Calculated properties

LDA on r2SCAN+rVV10 geometries run on suspended 4-cation-layer-thick TiO2 membrane cut parallel to the (101) plane of anatase (I41/amd), 2×1 cell, with 1 × (3 O replaced by 2 N) on each face per 39 Å² cell (remark: not checked against measurements) finished: γ_surf (mean of both faces, relative to the crystal and free NH3 and H2O at 0 K) = 2.8 J/m^2, energy of the substituted film plus released H2O minus that of the bare film plus consumed NH3, per 3 O replaced by 2 N = 4.992 eV, absolute vacuum-level difference between the two surfaces = 0.00 eV
RPBE//rev-vdW-DF2 run on SiH2I2 adsorbed on the Br-precovered (6.5 nm⁻²), Si-terminated (112) surface of tetragonal MoSi2, 1.24 nm² cell (remark: the same calculation in rev-vdW-DF2 missed its lab check on clean surfaces; the surface itself rearranges; the layer has a lower arrangement that the search missed) finished: E_ads (negative if bound) = 0.28 eV, change in E_ads with respect to the pristine surface (positive = less strongly bound) = 0.10 eV
r2SCAN run on amorphous Ga2O3, O atom (bonded to 3 Ga; 3.68 Å from the defect) at interstitial H (charge -1; as a hydroxyl; nearest metals Ga at 2.5 Å, Ga at 2.6 Å, Ga at 2.9 Å, Ga at 3.2 Å and Ga at 3.2 Å) (remark: not checked against measurements; a learned potential made the glass; it may ionize in a larger cell; metals trap two of the electrons; without the cell's charged background, about 0.2 eV higher per unit of positive charge; with the core hole its sign may differ) finished: initial-state O 1s core-level shift (CLS) from the mean O binding energy in the defect-free film = -0.21 eV, O 1s binding energy shift in the initial-state approximation, relative to the same atom without the defect = -0.10 eV
r2SCAN+rVV10 run on supported Zn_3 cluster on bare θ-TaN(0001), Ta-terminated, lowest form found, unreacted with the surface (remark: this method missed its lab check; the program warned about an electronic state; the slab's magnetism may be an artefact) finished: average adatom–adatom binding energy per atom of the cluster, isolated-adatom reference (positive = attractive) = -0.03 eV, single-atom removal energy, referenced to an isolated adatom on the surface = 0.02 eV, energy per metal atom referenced to the bulk phase of the metal = -0.55 eV, mean adsorption energy per atom relative to free atoms (positive = exothermic) = 2.24 eV
RPBE on rescaled rev-vdW-DF2 geometries run on Mg in place of one Ru atom 0.8 Å below the stepped Ru(10-15) surface (remark: the same calculation in rev-vdW-DF2 missed its lab check on pure metals) finished: substitutional formation energy E_form (Mg supplied by solid magnesium, Ru removed to solid ruthenium) = -0.73 eV, seg. energy (ref. like site at depth 3.9 Å, negative favors this site) = -1.17 eV
rev-vdW-DF2 run on decomposition of adsorbed CCHC(CC)CC to adsorbed CCHCCC and adsorbed C2 on Al/Ru-terminated RuAl(110) (remark: not checked against measurements) finished: reaction energy with each species adsorbed separately = 0.30 eV
r2SCAN run on diffusion of the pair of substitutional P and a vacancy on Si sites in bulk fluorite NiSi2 (remark: not checked against measurements) finished: migration energy barrier = 1.47 eV
PBE0-D3(BJ)//ωB97X-D3(BJ) run on intermediate of the gas-phase silylation Ir(acac)(cod) + SiH2Cl2 → Ir(SiHCl2)(cod) + Hacac, singlet, whose only reacting bonds are the old Ir-O and the new Ir-Si; Hacac: acetylacetone (enol), acac: acetylacetonate, cod: 1,5-cyclooctadiene (remark: not checked against measurements) finished: enthalpy minus the summed enthalpies of the isolated reactants, all at 298 K = -74.6 kJ mol⁻¹
ωB97X-D3(BJ) run on gas-phase TS for protolytic formation of Al(CH3S)(CH3)2 from Al(CH3)3 and CH3SH with release of CH4, singlet path finished: H···C separation in the nascent bond = 1.55 Å, Mayer bond order of the forming H-C bond = 0.28
PBEsol on HSE06 geometries run on alpha-Al2O3, interstitial rhodium atom, charge 0, spin 1/2, about C1 symmetry, nucleus: Rh with 5 O at 2.03 to 2.41 Å and 1 Al at 2.16 Å, part of the defect and with the most spin finished: atomic spin population (Voronoi partitioning) = 0.739 electrons
HSE06 ΔSCF on r2SCAN+rVV10 geometries run on fluorinated m-HfO2(001) with 7.6 bridging F/nm², P atom (bonded to 3 H, and to Hf of the surface) of intact adsorbed PH3, coverage 0.95 per nm² (remark: not checked against measurements; one of several forms of this termination; the surface is metastable, as it has a lower form) finished: ΔBE(P 2p3/2) vs. gas-phase PH3 (reference P bonded to 3 H) = 0.19 eV
RPBE//r2SCAN+rVV10 run on GaF3(01-12) at its fivefold site, ligand transfer F* + SiHCl(CH3)2 → Cl* + SiHF(CH3)2, which hands Cl to a top Ga atom (originally bonded to 5 F), 2.01 nm² cell (remark: not checked against measurements; the ligand ends on another atom) finished: reaction energy from the strongest-bound state located to the separated products = 0.37 eV
HSE06 ΔSCF on r2SCAN geometries run on argutite (GeO2), complex formed by aluminum substituting for germanium and silicon substituting for germanium, charge -1, atom: Si with 6 O at 1.76 to 1.85 Å, part of the defect (remark: such values missed their lab check; the frozen core may make Si's shifts 10 to 20% too large) finished: Si 2p core-level shift with respect to Si_Ge in the 0 charge state = -0.45 eV
r2SCAN run on SrF2 (space group Fm-3m, #225), fluorite-type structure, in tension along [110], other stresses relaxed (remark: past the first instability in r2SCAN) finished: transverse strain perpendicular to the loading direction and to [001] at 15% tensile strain = -4.3 %, transverse strain perpendicular to the loading direction and to [001] at 17.5% tensile strain = -4.7 %, transverse strain perpendicular to the loading direction and to [001] at 20% tensile strain = -5.2 %, transverse strain perpendicular to the loading direction and to [001] at 22.5% tensile strain = -5.5 %, transverse strain perpendicular to the loading direction and to [001] at 25% tensile strain = -5.9 %, transverse strain perpendicular to the loading direction and to [001] at 27.5% tensile strain = -6.2 %
harmonic transition-state theory on rev-vdW-DF2 run on the reaction Al(CH3)2ClI* → Al(CH3)2Cl* + I* on Al/Cu-terminated θ-CuAl2(101) (remark: this method missed its lab check on barriers) finished: log₁₀ of the forward rate constant kf (s⁻¹) at 200 °C = 9.7, log₁₀ of the forward rate constant kf (s⁻¹) at 300 °C = 10.3, log₁₀ of the forward rate constant kf (s⁻¹) at 400 °C = 10.7, log10 kb (s⁻¹ per site, unit coverages) at 300 °C = 5.7
HSE06 run on HfO2/SiO2 on Si0.75Ge0.25(001) strained to Si, O atom (bonded to 3 Si at 1.77 to 1.89 Å; 2.3 Å from the defect's centre; 1.9 Å into the amorphous SiO2 from the Si0.75Ge0.25/SiO2 interface at the channel's upper face) at a Si dangling bond (backed by one Ge, one O and one Si) with added S (charge +1; at the Si0.75Ge0.25/SiO2 interface at the channel's upper face) in a stack (remark: one small model of the interface; the alloy is an ordered stand-in; the defect has rebonded away from its first site) finished: IAO partial charge on O in the ground state = -0.83 e
r2SCAN+rVV10 run on W(110) + 7.1 Br/nm² (adsorbed on the bare surface), 0.85 nm² cell finished: mean net atomic charge (Bader) of added Br with 3 W neighbors = -0.52 e, r(Br-W), average bond length for added Br atoms bonded to 3 W = 2.734 Å
transition-state theory on RPBE run on Zn_1 on clean TiC(100) (remark: the same calculation in r2SCAN+rVV10 missed its lab check on barriers; the search for paths was incomplete; the prefactor is assumed, and may be tenfold off; only a scale, as the barrier is under 3 kT) finished: k_hop per path along the easiest direction (T = 25 °C) = 1.3e+12 s⁻¹, k_hop per path along the easiest direction (T = 100 °C) = 2.2e+12 s⁻¹, k_hop per path along the easiest direction (T = 250 °C) = 4.5e+12 s⁻¹, k_hop per path along the easiest direction (T = 400 °C) = 7e+12 s⁻¹
rev-vdW-DF2 run on COOH adsorbed on CO-precovered Ir(211) with 9.1 CO per nm², 1.09 nm² cell finished: net QTAIM charge on the adsorbate = -0.25 e, ΔΦ (after minus before adsorption) = -0.28 eV, maximum harmonic vibrational wavenumber of the adsorbate = 3480 cm-1
binary-encounter-Bethe (BEB) theory on Hartree-Fock orbitals with an ωB97M-V threshold run on gaseous Sn(O)Me, name: methyloxotin (remark: this method missed its lab check; its ionization threshold is unsure) finished: maximum total electron-impact ionization cross section = 8.12 Å²
LAK on r2SCAN geometries run on amorphous oxide of In and Ga in the atomic ratio 1:1, O atom (bonded to 3 Ga; 3.26 Å from the defect) at an O vacancy (charge 0; the missing O was bonded to 3 Ga; nearest metals Ga at 1.4 Å, Ga at 1.9 Å, Ga at 2.3 Å, In at 3.4 Å and Ga at 3.7 Å) (remark: such values missed their lab check; a learned potential made the glass) finished: C_Q(¹⁷O) = 3.80 MHz
r2SCAN with semicore states run on In-Ga-Zn oxide (amorphous, 2:1:1 metal atomic ratio), O atom (bonded to 3 In and 1 Zn at 1.96 to 2.23 Å), defect-free, quenched sample 8 (remark: such values missed their lab check; a learned potential made the glass) finished: C_Q(¹⁷O) = -2.32 MHz
TASK run on C_Ga substitutional defect near the Al2O3/GaN(0001) interface, 5.9 Å into the GaN from interface 1, the Ga face, (0001), of GaN against Al2O3 (remark: one site in one model; one charge is only metastable; the same calculation in HSE06 missed its lab check) finished: (+2/+1) charge transition level above the VBM of GaN = -0.22 eV, (0/-1) charge transition level above the VBM of GaN = 3.55 eV
LAK on r2SCAN geometries run on In-Ga-Zn oxide (amorphous, 1:1:2 metal atomic ratio), H atom (neighbours Zn at 1.64 Å (which has 3 O), Zn at 1.84 Å (4 O); nearest O at 2.31 and 2.56 Å) at an O vacancy with one H 3.6 Å away (charge 0; as H on metal; the missing O was bonded to 1 In, 1 Ga and 2 Zn; the metals nearest to the vacant site are In at 2.0 Å, In at 2.0 Å, Zn at 2.1 Å, Ga at 2.6 Å and Zn at 3.3 Å) (remark: a learned potential made the glass; it may ionize in a larger cell; this form is never the stable one in HSE06) finished: Ns↑ − Ns↓ in the atom's PAW sphere = 0.003 electrons
HSE06 run on 4H-SiC, complex formed by aluminum substituting for silicon and aluminum substituting for silicon, 4H polytype, charge 0, spin 1, on the quasi-cubic site of Si and the quasi-cubic site of Si, about Cs symmetry, nucleus: C with 2 Si at 1.83 to 1.84 Å and 2 Al at 1.98 to 1.99 Å, with the most spin (remark: the ground state is unsure; probably depends on the cell's size) finished: ¹³C hyperfine A-tensor eigenvalue closest to zero = 1.75 MHz, middle principal component of the carbon-13 HFC tensor (ordered by magnitude) = -6.16 MHz, ¹³C hyperfine principal value Azz (largest in magnitude) = 41.0 MHz, core contribution to A_iso(¹³C) = -21.1 MHz
r2SCAN+rVV10 run on Mo(211) + 8.3 Br/nm² (adsorbed on the bare surface), 0.97 nm² cell (remark: r2SCAN+rVV10's magnetism here may be an artefact; this method missed its lab check on level shifts) finished: work function = 4.75 eV, ΔWF vs. unmodified surface = 0.55 eV
DD-RSH-CAM run on rutile MgF2, vanadium substituting for magnesium (remark: less sure for a partly filled d or f shell; the host's gap may be too wide; this method missed its lab check) finished: (+2/+1) CTL above the VBM = 4.23 eV, (+2/+1) CTL below the CBM = 9.99 eV, (+1/0) CTL above the VBM = 8.04 eV, (+1/0) CTL below the CBM = 6.17 eV
r2SCAN+rVV10 run on cation-codoped polar orthorhombic ZrO2 containing Mg (6.25% of cation sites) and Mo (6.25% of cation sites), stress-free, one quasi-random Zr28Mg2Mo2O64 cell finished: crystal density = 5.900 g/cm³, effective phonon frequency of the polar modes = 294 cm-1
r2SCAN molecular dynamics run on clean Ge(100)-p(2×2) with buckled dimers, one impact of a neutral 25 eV Ar atom, incident along the normal, on a line that passes 1.00 Å from Ge 1.6 Å below the top and 1.57 Å from Ge 3.0 Å below the top, slab at 0 K, at the moment of the greatest force on the projectile (remark: one trajectory, not a mean) finished: force on the incident particle = 27.4 eV/Å, nearest-neighbour projectile–Ge separation dNN = 1.69 Å, projectile depth below the topmost host atom (negative if above) = 0.58 Å, instantaneous projectile kinetic energy = 11.26 eV
r2SCAN+rVV10//rev-vdW-DF2 run on HI on Cl-precovered Rh(111) (6.0 Cl/nm²), 1.01 nm² cell (remark: the same calculation in rev-vdW-DF2 missed its lab check on clean surfaces; the slab's lower magnetic state isn't used) finished: E_ads (negative if bound) = -0.94 eV
r2SCAN+rVV10 with HSE06 band edges run on zinc-blende InSb, potassium substituting for indium, in the growth that favours it most, with chemical potentials relative to the elements of -1.29 eV for K and -0.41 eV for In (remark: an unsure finite-size correction; not converged with the cell's size; not checked against measurements) finished: formation energy in the 0 charge state with the Fermi level at the valence band maximum = 2.53 eV, formation energy in the -1 charge state with the Fermi level at the valence band maximum = 3.33 eV, formation energy in the -2 charge state with the Fermi level at the valence band maximum = 4.01 eV, formation energy with the Fermi level at midgap = 2.53 eV
rev-vdW-DF2 run on Sc_Mo defect 4.1 Å beneath the Si-terminated (110) surface of Mo3Si (remark: this method missed its lab check on pure metals) finished: substitutional formation energy E_form (Sc supplied by solid scandium, Mo removed to solid molybdenum) = -0.11 eV